Task: estimate the harmonic transition-state theory on r2SCAN+rVV10//rev-vdW-DF2 result for the surface reaction O3_ads → O2_ads + O_ads on Ru(0001) with 2.9 × 10¹⁴ cm⁻² of preadsorbed PF3 (A = 1.02 nm²) (remark: the same calculation in rev-vdW-DF2 missed its lab check on clean surfaces' barriers; an adsorbed state may be short-lived; no saddle was found on the path).
Answer: log10 of the reverse rate constant in s⁻¹ at 300 °C, per site at unit coverages -45.3

Task: estimate the harmonic transition-state theory on RPBE//rev-vdW-DF2 result for the decomposition of SiFI₃* into SiI₃* and F* over Ni/Si-terminated NiSi(010) (lattice constants ordered b < a < c) (remark: an adsorbate has partly split; it probably has a faster way to split; only an estimate, as no saddle converged; a reactant or product has no intact minimum).
Answer: log10 of the reverse rate constant in s⁻¹ at 300 °C, per site at unit coverages -0.3

Task: estimate the harmonic transition-state theory on r2SCAN+rVV10//rev-vdW-DF2 result for the reaction MoCp2Cl2* + Si(CH3)3* → MoCp2Cl* + SiCl(CH3)3* on Mo(110) (remark: the same calculation in rev-vdW-DF2 missed its lab check on barriers; an adsorbate's ring lies on the surface, and has nearly left its metal; the barrier may be far too high, as the path may not begin at the reactant's lowest pose).
Answer: log10 of the reverse rate constant in s⁻¹ at 300 °C, per site at unit coverages -28.6

Q: What does harmonic transition-state theory on r2SCAN+rVV10//rev-vdW-DF2 give for the reaction Rh(MeCp)(chd)* + O* → Rh(cyclo[CH2CHCHCHCHCH])(MeCp)* + OH* on Rh(100) (chd: 1,3-cyclohexadiene) (remark: the same calculation in rev-vdW-DF2 missed its lab check on barriers; a bond is so stretched that an adsorbate may be little more than its pieces)?
A: The log10 of the reverse rate constant in s⁻¹ at 300 °C, per site at unit coverages is -15.5.